OH-terminated m-ZrO$_2$(001) (7.5 bridging OH nm⁻²), Hf atom (in Cl2HHfO; bonded to O and 2 Cl, and to 3 O of the surface) of the adsorbed product of the step O-HfCl3* + H2O → O-HfCl2(OH)* + HCl (earlier: HfCl4 binds at O-H and loses Cl as HCl), coverage 0.93 per nm² by r²SCAN ΔSCF on r²SCAN+rVV10 geometries (remark: its lab check passed, but had no case like this; its calibration, in a metal, may not carry over; the product may have lower forms; less sure for a transition metal in a compound) => core-level Hf 4f7/2 binding energy (from the vacuum level of the adsorbate-free surface, calibrated to one measured line) 21.76 eV
hexagonal GaN, pair made of beryllium incorporated on the gallium sublattice and a gallium vacancy, charge -1, spin 3/2, about C1 symmetry, nucleus: Ga with 4 N at 1.93 to 1.96 Å, 1.93 Å from the atom with the most spin by r²SCAN on HSE06 geometries => quadrupole coupling eQVzz/h of ⁶⁹Ga -12.8 MHz, net spin on the atom (in its Voronoi cell) -0.006 electrons
an O vacancy near the interface of amorphous La2O3 on amorphous SiO2, 5.8 Å into the amorphous La2O3 from interface 2, at a site bonded to 3 La, Fermi level at the VBM of amorphous La2O3, against O2 molecules by hybrid DFT (HSE06) (remark: one site in one model; not checked against measurements) => formation energy (charge +1) 1.62 eV, formation energy (charge 0) 5.87 eV
gaseous Pt(OH)(Me-amd), name: (N,N'-dimethylacetamidinato)(hydroxo)platinum by binary-encounter-Bethe (BEB) theory on G0W0 levels//ωB97X-D3(BJ) (remark: not checked against measurements) => total electron-impact ionization cross section at 8 eV 0.0308 Å², total electron-impact ionization cross section at 10 eV 1.03 Å², total electron-impact ionization cross section at 12 eV 2.52 Å², total electron-impact ionization cross section at 15 eV 5.18 Å², total electron-impact ionization cross section at 20 eV 10.5 Å², total electron-impact ionization cross section at 30 eV 18.1 Å²
pristine InP(110), surface P atom (bonded to 3 In, and to Al of the adsorbate; 0.1 Å below the adsorbate-free surface's top heavy atom; one of 2 alike) beside the adsorbed product of the step AlMe3 → AlMe2* + Me*, coverage 0.68 per nm² by r²SCAN+rVV10 (remark: the product may have lower forms) => shortest bond length P-In 2.50 Å, longest bond length P-In 2.72 Å, bond length P-Al (to the adsorbate) 2.48 Å
amorphous multicomponent oxide with In, Ga and Zn cations in a mole ratio of 2:1:3, O atom (bonded to 2 In and 1 Zn; 2.92 Å from the defect) at interstitial H (charge -1; as a hydroxyl; nearest metals Zn at 2.6 Å, Zn at 2.6 Å, In at 2.6 Å, In at 2.8 Å and In at 2.8 Å) by HSE06 on r²SCAN geometries (remark: such values missed their lab check; a learned potential made the glass; it may ionize in a larger cell; metals trap two of the electrons, and in HSE06 such forms are almost never as stable as charge +1; includes a lasting rearrangement of the glass) => quadrupole coupling C_Q of ¹⁷O 5.30 MHz
4H-CSi in P6$_3$mc, No. 186, pair made of scandium incorporated on the silicon sublattice and scandium incorporated on the silicon sublattice, 4H polytype, charge -1, spin 1/2, on the quasi-cubic site of Si and the quasi-cubic site of Si, about C1 symmetry, nucleus: C with 2 Si at 1.81 to 1.82 Å and 2 Sc at 2.09 to 2.12 Å, with the most spin by r²SCAN on HSE06 geometries => net spin on the atom (in its Voronoi cell) 0.542 electrons
Al$_4$AsSb$_3$ in P-43m, No. 215, oxygen interstitial defect, an ordered alloy by hybrid DFT (HSE06) (remark: a lower state may be missing; spin-orbit coupling matters here, and is left out; this method missed its lab check) => transition level above valence band (0/-2) 0.56 eV, transition level below conduction band (0/-2) 0.87 eV
clean m-HfO$_2$(001), Cl atom (bonded to 2 Hf of the surface) of reacted AlCl3 (split into AlCl2 (on Hf and O) and Cl (on Hf)), coverage 0.95 per nm² by r²SCAN ΔSCF on r²SCAN+rVV10 geometries (remark: not checked against measurements; the surface is metastable, as it has a lower form; other products may be lower) => core-level Cl 2p3/2 binding-energy shift (relative to Cl bonded to Al in gaseous AlCl3) -1.58 eV, initial-state part of the Cl 2p3/2 shift (relative to Cl bonded to Al in gaseous AlCl3) 0.14 eV, final-state (screening) part of the Cl 2p3/2 shift (relative to Cl bonded to Al in gaseous AlCl3) -1.72 eV
amorphous multicomponent oxide with In, Ga and Zn cations in a mole ratio of 4:2:3, Zn atom (bonded to 4 O; 3.39 Å from the defect) at an O vacancy with one H 3.7 Å away (charge -1; as H on metal; the missing O was bonded to 1 In, 1 Ga and 2 Zn; the metals nearest to the vacant site are Zn at 1.6 Å, In at 2.0 Å, In at 2.2 Å, Zn at 2.3 Å and Ga at 3.0 Å) by DFT (r2SCAN) (remark: such values missed their lab check; a learned potential made the glass; it may ionize in a larger cell; metals trap two of the electrons, and in HSE06 such forms are almost never as stable as charge +1; the sign means little, as η is near 1) => quadrupole coupling C_Q of ⁶⁷Zn -15.0 MHz, field-gradient asymmetry η 0.99
zinc-blende AlAs in F-43m, Hf on Al's site next to a vacancy of Al, in the lowest form on its migration path by hybrid DFT (HSE06) (remark: not checked against measurements) => relaxation volume (charge -2, Fermi level at the valence band top) -8.1 Å³, relaxation volume (charge -2, Fermi level at the conduction band bottom) -1.2 Å³
a shorted capacitor of polar (Pca21) Hf0.5Zr0.5O2 (111) between Rh(111) electrodes, 6 cation planes thick, ordered alloy, fcc Rh strained to fit the film, abrupt single-domain model, polarization counted from cubic fluorite, with 1/2 F added for each outermost cation at its top interface, polarized toward the top interface by RPBE on r²SCAN+rVV10 geometries (remark: not checked against measurements; rough, as the potential in the film isn't linear; the film became distorted at an interface) => out-of-plane electric field in the film (negative if it opposes the polarization) 1.6 MV/cm
amorphous indium-gallium oxide (3:1 In:Ga), O atom (bonded to 3 In and 1 Ga; 3.71 Å from the defect) (the higher in coupling of 2 such) at interstitial H (charge -1; as a hydroxyl; nearest metals Ga at 2.3 Å, In at 2.6 Å, In at 2.8 Å, Ga at 3.0 Å and In at 3.3 Å) by HSE06 on r²SCAN geometries (remark: such values missed their lab check; a learned potential made the glass; the structure isn't a minimum in HSE06; it may ionize in a larger cell; metals trap two of the electrons, and in HSE06 such forms are almost never as stable as charge +1; includes a lasting rearrangement of the glass) => quadrupole coupling C_Q of ¹⁷O 3.50 MHz
reaction AlH(hfac)* → Al(hfac)* + H* on Ir(111), hfac: hexafluoroacetylacetonate by harmonic transition-state theory on rev-vdW-DF2 (remark: this method missed its lab check on barriers; no saddle was found on the path) => log10 of the backward rate constant in s⁻¹ (300 °C, per site at unit coverages) 13.0
SiO$_2$ layer on Si$_{0.5}$Ge$_{0.5}$(001) strained to match silicon in-plane, Si dangling bond (backed by two Si and one Ge, a centre of the Pb family) with N in place of the Si near the interface, 0.9 Å into the Si0.5Ge0.5 from interface 1 by hybrid DFT (HSE06) (remark: one site in one model) => net spin moment (charge state -1) 1 μB, length of the N atom's shortest bond, to Si (charge state -1) 1.662 Å, intrinsic atomic orbital (IAO) charge of the N atom (charge state -1) -1.06 e, largest Hirshfeld spin of one atom, on Ge (charge state -1) 0.31 μB
reconstructed a-SiO$_2$ surface with OH, further modified with 0.7 HCl per nm², recoil ejection of HCl from the surface, kick along the outward normal to the group HCl as a whole, which has no covalent bonds to the surface and whose Cl lies 0.22 Å below the highest atom, 1.45 nm² cell at 0 K, one trajectory after a recoil of 0.5007 eV by r²SCAN molecular dynamics (remark: a learned potential made the glass) => force pulling the HCl back (at 31.3 fs) 0.10 eV/Å, force pulling the HCl back (at 64.3 fs) 0.15 eV/Å, force pulling the HCl back (at 100.3 fs) 0.19 eV/Å, force pulling the HCl back (at 142.3 fs) 0.18 eV/Å, force pulling the HCl back (at 191.8 fs) 0.13 eV/Å
zero-bias junction of FE ZrO$_2$(001) (Pca2_1) with Ti-terminated TiN(111) on both sides, 8 cation planes thick, rock-salt TiN strained to fit the film, abrupt single-domain model, polarization counted from cubic fluorite, with 1/2 N added for each outermost cation at its top interface, polarized toward the top interface by PBEsol on r²SCAN+rVV10 geometries (remark: not checked against measurements; includes any change in the interface's reconstruction) => energy change from the stoichiometric interface (relative to N2 at 0 K, uncorrected) -3.84 eV per N added
β-Si$_3$N$_4$(0001) (6.0 NH$_2$/nm², 6.0 NH/nm²), N atom (in Cl2H3N2Si; bonded to H, N and Si) of the adsorbed product of the step N-SiCl3* + N2H4 → N-SiCl2(NHNH2)* + HCl (earlier: SiCl4 binds at N-H and loses Cl as HCl), coverage 0.67 per nm² by r²SCAN ΔSCF on r²SCAN+rVV10 geometries (remark: its lab check passed, but had no case like this; the product may have lower forms) => core-level N 1s binding energy (from the vacuum level of the adsorbate-free surface, calibrated to one measured line) 403.98 eV, core-level N 1s binding-energy shift (relative to the substrate's own line) 3.56 eV, initial-state part of the N 1s shift (relative to the substrate's own line) 2.49 eV, final-state (screening) part of the N 1s shift (relative to the substrate's own line) 1.07 eV
amorphous indium-zinc oxide (1:2 In:Zn), O atom (bonded to 4 Zn at 1.90 to 2.10 Å), defect-free, quenched sample 5 by HSE06 on r²SCAN geometries (remark: such values missed their lab check; a learned potential made the glass) => quadrupole coupling C_Q of ¹⁷O 1.86 MHz
OSG network (SiCOH) of composition Si$_{22}$C$_{22}$O$_{33}$H$_{66}$ with as many CH3 groups as silicon atoms, reaction Si-O + CH3OH → Si-OCH3 + H-O of one molecule with one Si-O bond, at one 1.62 Å bond picked as typical, with the attacked Si bonded to 3 O and 1 C, and the leaving O to 2 Si at an angle of 132° to the bond by rev-vdW-DF2 on r²SCAN+rVV10 geometries (remark: the same calculation in r2SCAN+rVV10 missed its lab check on reaction energies; the glass is a bond-switching model) => reaction energy (from the free gas and the empty glass, negative if favourable) 0.31 eV
a Ga dangling bond (backed by three N) with Ge in place of the Ga near the interface of SiO2 on the polar faces of GaN, 0.6 Å into the GaN from interface 1, the Ga face, (0001), of GaN against SiO2 by TASK (remark: one site in one model; a metastable level in HSE06; the carrier is trapped on other atoms nearby; the same calculation in HSE06 missed its lab check) => transition level above valence band of GaN (0/-1) 2.83 eV
Sn_6 on monolayer h-BN, lowest form found, unreacted with the surface by r²SCAN+rVV10 (remark: this method missed its lab check) => binding energy per atom against isolated adatoms (positive if bound) 2.22 eV, energy to detach one atom as an isolated adatom 3.13 eV, binding energy per atom against free atoms (positive if bound) 2.77 eV, energy to split into adsorbed clusters of 4 and 2 atoms 3.82 eV, energy to split into adsorbed clusters of 3 and 3 atoms 4.39 eV
aqueous cleavage of the Si-O bond of Si(OH)3-OC2H5 (a cluster model of deposited SiO2) by water, 3 further explicit waters, in pure water, associative path by LC-ωPBE-D3(BJ)/SMD//B3LYP-D4 (remark: this method missed its lab check; in ωB97M-V/SMD it lies below a neighboring minimum, so is no barrier from that side) => Gibbs energy of the second transition state relative to the separated reactants (2 H transfers, 25 °C) 87.9 kJ/mol, Gibbs energy of the third transition state relative to the separated reactants (2 H transfers, 25 °C) 88.8 kJ/mol, Gibbs energy of the fourth transition state relative to the separated reactants (Si-O breaks, 25 °C) 58.8 kJ/mol
cyclo[C(CH$_3$)(SiH$_2$)CHCHCHCH]* → (MeCp)* + SiH$_2$* on the Si-terminated ZrSi$_2$(021) surface (axes c < a < b) by rev-vdW-DF2 (remark: this method missed its lab check) => activation barrier from the adsorbed reactant 0.74 eV
alpha-As$_2$Se$_3$, gadolinium incorporated on the arsenic sublattice, on the 4e site with 3 Se neighbours at a mean 2.42 Å by G0W0 from r²SCAN + r²SCAN+rVV10 relaxation energies (remark: not converged with the cell's size; not checked against measurements; 4f levels left out) => transition level above valence band (+2/0) 0.39 eV
α-Al$_2$O$_3$, chlorine incorporated on the oxygen sublattice, net spin 1 μB at charge 0 and 0 μB at charge -1 by hybrid DFT (HSE06) (remark: one charge is never the lowest (negative U)) => mass-weighted displacement ΔQ between the charge states (0/-1) 1.94 amu^½ Å, largest displacement of an atom between the charge states (0/-1) 0.21 Å
amorphous indium-gallium oxide (1:5 In:Ga), H on metal at interstitial H (charge -1) by LAK on r²SCAN geometries (remark: such values missed their lab check, which had only other elements; a learned potential made the glass; some sites include a lasting rearrangement of the glass; most sites probably have a lower form) => size of the quadrupole coupling C_Q of ²H (mean over the 9 sites where it's bonded to 1 In and 1 Ga) 0.070 MHz
in-layer Mo interstitial in free-standing MoSi$_2$N$_4$ monolayer by rev-vdW-DF2 => most stable charge with Fermi level in mid gap 0.00 e
reaction Ni(cyclo[C(CHCH3)CHCHCHCH])* → Ni* + cyclo[C(CHCH3)CHCHCHCH]* on Ni/Si-terminated NiSi(010) (axes b < a < c) by r²SCAN+rVV10//rev-vdW-DF2 (remark: this method puts whole depositions too far uphill; a bond is so stretched that an adsorbate may be little more than its pieces) => reaction energy (each species adsorbed separately) -0.38 eV
amorphous In-Ga oxide (In:Ga = 2:1), In atom (bonded to 5 O at 2.02 to 2.30 Å), defect-free, quenched sample 4 by HSE06 on r²SCAN geometries (remark: such values missed their lab check, which had only other elements; a learned potential made the glass) => quadrupole coupling C_Q of ¹¹⁵In -362 MHz
Ru in P6$_3$/mmc, No. 194, migration of the sulfur interstitial, in the fastest direction, within the (001) plane, under 1 bar each of H2S and H2, as if the solution stayed dilute and no compound formed by RPBE + harmonic transition-state theory on rescaled r²SCAN geometries and vibrations (remark: not checked against measurements; the small cell strains the interstitial, raising its energy; the small cell strains the saddle, raising its energy) => log10 of the permeability in atoms/(m s) (100 °C) -48.0, log10 of the permeability in atoms/(m s) (400 °C) -17.9, log10 of the permeability in atoms/(m s) (800 °C) -3.8
initially bare Cu(111), then modified (added O: 9.1 per nm²), recoil ejection of O from the surface, kick along the outward normal to the O atom, which has 4 O-Cu bonds to the surface and lies 1.45 Å below the highest atom, 0.66 nm² cell at 0 K, one trajectory after a recoil of 7.426 eV by r²SCAN molecular dynamics => force pulling the O back (at 5.8 fs) 2.53 eV/Å, force pulling the O back (at 12.15 fs) 2.93 eV/Å, force pulling the O back (at 18.14 fs) 2.02 eV/Å, force pulling the O back (at 26.28 fs) 1.82 eV/Å, force pulling the O back (at 35.59 fs) 1.36 eV/Å, force pulling the O back (at 46.14 fs) 1.06 eV/Å